DFT results

Al, (111)-oriented surface, 13.8 Å slab by r2SCAN meta-GGA => work function φ 4.10 eV [lab value: work function = 4.26 eV (fcc, (111) face, photoelectric)]